DFT results

KCuH2 [C2/m], (110) surface, 4.2 Å film / r2SCAN / surface energy: 0.41 J/m^2
In3P2As [C2] / r2SCAN / formation energy from the elements: -0.38 eV atom⁻¹
B1 N1 Ti2 [Cmcm], neutral point defect V_N, 32-atom simulation cell, with respect to the elemental phases / LDA (remark: doubtful: it includes the strain energy of another functional's geometry) / E_form: 4.91 eV
Cu2 O1 [P43212], (101) surface plane, 10.5 Å thick / HSE06 (remark: doubtful: it includes the strain energy of another functional's geometry) / surface energy: 0.47 J/m^2
Ag2 Ca2 Ge2 La1, (11-20) slab, thickness: approx. 11 Å, indexing: ordered cell, substitution: Au for outermost Ag / mBEEF / electronic density of states near the Fermi level (within about 0.2 eV): 0.456 states/eV per atom
Co1 Sn1 Y1 [Pnma], (100) surface plane, 7.2 Å thick / r2SCAN / surface energy: 1.43 J/m^2
C3 Cd2 Hg1 N6 [C2/m] / PET-OMat-S (machine-learned potential) / V/N: 14.1 Å3/atom
Co3Ni3Cu [R3m], Pd substituting for Co (next to 9 Co and 3 Ni), 16.7% Pd / r2SCAN / electronic density of states near the Fermi level (within about 0.4 eV): 0.941 states/eV per atom / spin polarization near the Fermi level: -68.79 % / total spin magnetic moment of the cell: 13.56 Bohr magnetons / maximum site-projected spin moment: 2.032 Bohr magnetons
C2 P1 Sb1 Ti4 [P-6m2], (11-20) surface plane, 7.9 Å thick / HSE06 / work function: 4.06 eV
Al1 Hf1 Pd6 [P4/mmm], neutral point defect V_Al, 32-atom simulation cell, with respect to the elemental phases / HSE06 (remark: doubtful: it includes the strain energy of another functional's geometry) / E_form: 4.24 eV
Ca1 Ga2 Pt2 [I4/mmm] / HSE06 / calculated band gap: 0.00 eV
Pt5Ag [P4/mmm], (110) surface, 5.9 Å film / PBEsol / electronic density of states near the Fermi level (within about 0.2 eV): 1.562 states/eV per atom
In2SnGeTe4 [P2/m], neutral Ge-on-In antisite (site 2 of 2), 32-atom cell, from the pure elements / OFR2 (remark: doubtful: it includes the strain energy of another functional's geometry) / E_form: 0.69 eV
Co1 Hf1 Ir1 Sc1 [F-43m], (110) surface plane, 9.0 Å thick / PBEsol / total magnetic moment per atom: 0.03 Bohr magnetons per atom
NbV3B4 [Cm] / r2SCAN-L (remark: doubtful: it includes the strain energy of another functional's geometry) / formation energy referenced to the Cmcm phases of NbB and VB: 50.24 meV atom⁻¹
Eu2 O7 Sn2 [Fd-3m], point defect N_O (next to 4 Eu), on 1 of 28 sublattice sites / r2SCAN / electronic density of states near the Fermi level (within about 0.4 eV): 0.234 states/eV per atom / spin polarization near the Fermi level: 99.40 % / total spin magnetic moment of the cell: 47 Bohr magnetons / maximum site-projected spin moment: 5.907 Bohr magnetons
Cl2 F2 La2 Se1 [R-3m], 2D slab, layer count 1 / HSE06+D3 / avg. NN distance rNN: 2.682 Å / thickness excluding van der Waals radii: 7.648 Å / unit-cell parameter a: 4.179 Å
WPd3, (100) film, about 9 Å thick ({0001} on the underlying hexagonal axes), with Au for the outermost Pd / PBEsol / electronic density of states near the Fermi level (within about 0.2 eV): 0.763 states/eV per atom
Ba2La2NiTe2O12 [R-3] / PBEsol+DMFT / maximum dynamically screened moment of a d shell in the paramagnetic state: 1.859 Bohr magnetons / maximum equal-time d-shell moment: 1.900 Bohr magnetons
NiAs-type TiSe, point defect Mg_Ti, on 1 of 18 sublattice sites / r2SCAN / substitutional energy: 0.48 eV
Ag2TeS [Cmc21], (100) surface, 11.1 Å film / HSE12s / calculated minimum vertical band gap: 1.099 eV
W2C [P-31m], In substituting for W, 1 in 18 / r2SCAN+SOC / electronic density of states near the Fermi level (within about 0.4 eV): 0.473 states/eV per atom
C1 Cd1 N2 [R-3m], point defect Hf_Cd, on 1 of 8 sublattice sites / r2SCAN / unit-cell parameter a: 3.560 Å / unit cell dimension c: 14.63 Å / average nearest-neighbor distance at the 6-coordinate dopant site: 2.190 Å / relative change in volume per atom: 1.315 %
Mn2 S6 Ti1 [C2/m], 2D slab, layer count 1 / LDA (remark: doubtful: it includes the strain energy of another functional's geometry) / formation energy from the elements: -0.81 eV atom⁻¹
Hg1 Mn1 Se2 [R-3m] / PBEsol+DMFT / calculated band gap: 0.00 eV
As2 Ga6 P1 Sb3 [C2] / r2SCAN+D4 / calculated band gap: 0.31 eV
Ga3 Ir1 Ta2 [P63/mmc], neutral point defect V_Ir, 36-atom simulation cell, with respect to the elemental phases / r2SCAN+SOC (remark: doubtful: it includes the strain energy of another functional's geometry) / E_form: 1.74 eV
Mn1 O4 W1 [Cmcm], neutral point defect O_i, 36 atoms/cell / PBEsol (remark: not the ground state) / calculated gap between the highest occupied and lowest unoccupied levels: 0.000 eV
LaH2I [P-3m1], sheet, 2 layers / N12-SX / electron affinity: 3.22 eV
In1 La2 Pt2 [P4/mbm] / HSE06 (remark: doubtful: it includes the strain energy of another functional's geometry) / formation energy from the elements: -1.18 eV atom⁻¹
Ir1 O2 [P42/mnm], point defect Sc_Ir, on 1 of 8 sublattice sites / SevenNet-0 (machine-learned potential) / substitutional energy: -6.79 eV
La3AgSnS7 [P63], Br substituting for S (site 3 of 3), 1 in 28 / HSE06 (remark: doubtful: it includes the strain energy of another functional's geometry) / substitutional energy: 1.30 eV